formula  space group  case  functional  remark  result
amorphous mixed oxide of indium, gallium and zinc in the atomic proportions 4:1:1  -  Ga atom (bonded to 4 O; 3.94 Å from the defect) at an O vacancy holding one H (charge +1; as H on metal; the missing O was bonded to 1 In and 2 Ga; nearest metals Ga at 1.8 Å, In at 2.3 Å, Ga at 2.7 Å, In at 3.6 Å and In at 3.6 Å)  HSE06 on r²SCAN geometries  such values missed their lab check; a learned potential made the glass  quadrupole interaction constant C_Q of the ⁷¹Ga nucleus 23.0 MHz
clean monoclinic ZrO2(-111)  -  ordered monolayer of the amine C8H19N (R-NH2 → RNH2*, R = octyl)  r²SCAN+rVV10 on rev-vdW-DF2 geometries  this kind of calculation missed its lab check  packing density with the lower energy per molecule (2.25 vs. 4.51) 2.25 molecules/nm²
amorphous InGaZnO4 of low density (4.75 g/cm³)  -  Ga atom (bonded to 4 O; 3.86 Å from the defect) at interstitial H (charge +1; as a hydroxyl; nearest metals In at 2.8 Å, In at 2.8 Å, Ga at 2.8 Å, In at 2.9 Å and Ga at 2.9 Å)  r2SCAN  such values missed their lab check; a learned potential made the glass; the sign means little, as η is near 1  quadrupole interaction constant C_Q of the ⁷¹Ga nucleus 16.7 MHz; EFG asymmetry parameter η 0.90
amorphous SiO2 with 4.1 OH/nm²  -  reaction O-H* + MoOCl4 → O-MoOCl3* + HCl at a full inhibitor layer of ethanol (bound by EtOH + OH* → C2H5O* + H2O; 3.4 per nm²), less one molecule per cell,, 1.45 nm² cell  HSE06-D3(BJ)//r²SCAN+rVV10  not checked against measurements; an unconfirmed saddle; one patch of a glass that a learned potential made; the slab has a lower form  TS energy relative to separated reactants -0.18 eV; barrier height measured from the adsorbed state 0.87 eV; ΔETS, inhibited minus uninhibited surface, each at its best site 0.23 eV
the reaction SiH2F* → SiH2* + F* on Si-terminated IrSi(011) (axes b < a < c)  -  -  harmonic transition-state theory on rev-vdW-DF2  this method missed its lab check on barriers; the saddle has no imaginary mode on a rigid slab  log10 of the forward rate constant in s⁻¹ at 200 °C 9.2; log10 of the forward rate constant in s⁻¹ at 300 °C 9.8; log10 of the forward rate constant in s⁻¹ at 400 °C 10.2; lg(k_rev/s⁻¹) at 300 °C, site-normalised, unit coverages 7.0
hydroxylated (111) surface of bixbyite In2O3 with 3.4 bridging OH groups per nm², following adsorption of 4.5 HCl per nm²  -  1.78 nm² cell  r²SCAN+rVV10  a rebuilt layer, which a real surface needn't reach  mean Bader charge per added hydrogen atom bonded to 1 O 0.62 e; ⟨d(H–O)⟩ for added H bonded to 1 O 0.975 Å
ruthenium  P63/mmc, #194  under a constant hydrostatic pressure of 8 GPa, in tension along [2-1-10], other stresses relaxed, stress and strain counted from the hydrostatic state  RPBE  -  true stress σ at a tensile strain of 13.8% 29.8 GPa; true stress σ at a tensile strain of 15% 28.1 GPa
In0.5Ga0.5P(001)-(2×2), H-covered  -  reaction H(g) + H* → H2(g) (abstraction by a radical) at a surface P atom, one H on each dimer, 1.28 nm² cell  HSE06-D3(BJ)//r²SCAN+rVV10  not checked against measurements; one random arrangement of the alloy  energy of the separated products relative to the separated reactants -1.15 eV
aqueous cleavage of the Si-B bond of SiH2(OH)-BH3⁻ (a cluster model of boron-doped silicon) by HF  -  3 further explicit waters, etchant at 1 mol/L, direct path with no adduct  ωB97M-V/C-PCM//B3LYP-D4  this method missed its lab check  G(reactant complex) − G(separated reactants) at 25 °C 13.5 kJ mol⁻¹; Gibbs energy at 25 °C of the hydrogen-transfer transition state TS1 with respect to the infinitely separated reactants 77.2 kJ mol⁻¹; Gibbs energy change on forming the intermediate (bond not yet broken) from the isolated reactants at 25 °C 23.5 kJ mol⁻¹; relative Gibbs energy of the post-reaction complex (25 °C, separated reactants as zero) -91.7 kJ mol⁻¹
RuAl  Pm-3m  step along [010] on the Al-ended (100) surface, unreconstructed, one layer high, from the vicinal (401) surface with terraces 11.9 Å wide, lowest-energy edge termination in PBEsol at midway chemical potentials, whose least coordinated atom is Al with 6 neighbours, with 0.5 more Al atoms per period than the crystal and its terraces would have, for the Ru atom with 12 neighbours within 3.09 Å  PBEsol  -  displacement u⊥ from the bulk lattice site (normal to the vicinal plane, positive outwards) 0.09 Å; mean signed deviation of bond lengths from their bulk values -0.5 %; occupied d-band center relative to the Fermi level -2.50 eV
an adlayer of Me-amd on Sc/Si-terminated ScSi(010) (axes c < a < b)  -  1.6 nm² cell, Me-amd: N,N'-dimethylacetamidinate  r²SCAN+rVV10//rev-vdW-DF2  not checked against measurements  mean energy of formation per adspecies at a surface density of 0.6 nm⁻², relative to CH4(g), NH3(g) and H2(g) 2.48 eV; mean energy of formation per adspecies at a surface density of 1.3 nm⁻², relative to CH4(g), NH3(g) and H2(g) 2.45 eV; mean energy of formation per adspecies at a surface density of 1.9 nm⁻², relative to CH4(g), NH3(g) and H2(g) 2.43 eV; mean energy of formation per adspecies at a surface density of 2.5 nm⁻², relative to CH4(g), NH3(g) and H2(g) 2.44 eV; mean energy of formation per adspecies at a surface density of 3.1 nm⁻², relative to CH4(g), NH3(g) and H2(g) 2.43 eV; mean energy of formation per adspecies at a surface density of 3.8 nm⁻², relative to CH4(g), NH3(g) and H2(g) 2.73 eV
alpha-Al2O3  R-3c  In on Al's site, charge -1, spin 1/2, about C3 symmetry, nucleus: O with 4 Al at 1.80 to 2.03 Å, 4.23 Å from the atom with the most spin, mean of 3 alike  DD-PBE0 on HSE06 geometries  this charge is never the stable one  a_iso(¹⁷O) -9.39 MHz; b(¹⁷O) in A∥ = a + 2b -0.65 MHz; Voronoi spin population of the atom 0.005 electrons